First-principles data

## dissociation step *RhCl(CO)<sub>2</sub> → *RhCl(CO) + *CO on Al/Rh(211) with 5.6 Al atoms per nm² already on the surface, lateral cell area: 1.07 nm²
optB88-vdW//rev-vdW-DF2 results
remark: the same calculation in rev-vdW-DF2 missed its lab check on clean surfaces' barriers; a ligand is bound by another atom than usual; an adsorbed state may be short-lived; it may split as it lands
activation barrier from the adsorbed reactant: 0.05 eV

## reaction Co(cyclo[CCHCHCHCH])(CO)2* → Co(CO)2* + cyclo[CCHCHCHCH]* on Co/Si-terminated CoSi2(110)
optB88-vdW//rev-vdW-DF2 results
remark: the same calculation in rev-vdW-DF2 missed its lab check
activation barrier from the adsorbed reactant: 0.75 eV

## the reaction CHCHCCHO* → CHCHCCH* + O* on Ir(100)
r2SCAN+rVV10//rev-vdW-DF2 results
remark: the same calculation in rev-vdW-DF2 missed its lab check; the barrier may be too low, as DFT didn't follow the whole path
activation barrier from the adsorbed reactant: 1.26 eV

## the reaction CH3OH* → CH2OH* + H* on Mo(110) precovered with 12.5 CO per nm², 1.12 nm² cell
rev-vdW-DF2 results
remark: this method missed its lab check on clean surfaces' barriers
activation barrier from the adsorbed reactant: 1.06 eV
reverse activation barrier from the separately adsorbed products: 0.74 eV
energy of the transition state relative to the gas-phase reactant: 0.56 eV
energy of the transition state less that on the clean surface, both relative to the gas: 0.70 eV

## loss of one Cl atom from adsorbed SiCl<sub>3</sub>F to the Si/Ti-terminated Ti<sub>5</sub>Si<sub>3</sub>(0001) surface, leaving SiCl<sub>2</sub>F* and Cl*
r2SCAN+rVV10//rev-vdW-DF2 results
remark: the same calculation in rev-vdW-DF2 missed its lab check; run without spin, with rev-vdW-DF2's change with spin added; the program warned about an electronic state; the barrier may be too low, as DFT didn't follow the whole path
activation barrier from the adsorbed reactant: 0.02 eV
energy of the transition state relative to the gas-phase reactant: -2.37 eV

## elementary step N<sub>2</sub>H<sub>4</sub>* → 2NH<sub>2</sub>* on the Pt(111) surface
rev-vdW-DF2 results
remark: this method missed its lab check; only an estimate, as no saddle converged
activation barrier from the adsorbed reactant: 0.58 eV
energy of the transition state relative to the gas-phase reactant: -0.96 eV

## reaction Ru(CH<sub>3</sub>CH(CH<sub>2</sub>)CH<sub>3</sub>)Cl(CO)<sub>3</sub>* → Ru(CH<sub>3</sub>C(CH<sub>2</sub>)CH<sub>3</sub>)Cl(CO)<sub>3</sub>* + H* on Al/Ru-terminated RuAl(110)
rev-vdW-DF2 results
remark: this method missed its lab check; a ligand is bound by another atom than usual
activation barrier from the adsorbed reactant: 1.17 eV

## dissociation of adsorbed RuCl₂(CO)₃ into adsorbed RuCl(CO)₃ and Cl on Zn-precovered Ru(0001) (15.7 Zn atoms per nm²), 1.02 nm² cell
RPBE//rev-vdW-DF2 results
remark: it may split as it lands
activation barrier from the adsorbed reactant: 0.30 eV